Simulation summary

Task: estimate the hybrid DFT (HSE06) result for CsCu3Se2 (C2, no. 5).
Answer: net magnetization 0.0 μB/atom